HfSnPt₂S₈ (C2/m, #12) was studied in LDA (remark: doubtful: it includes the strain energy of another functional's geometry), where its excess enthalpy over a mechanical mixture of P2/m HfPtS₄ and P2/m SnPtS₄ equals 27.77 meV/atom.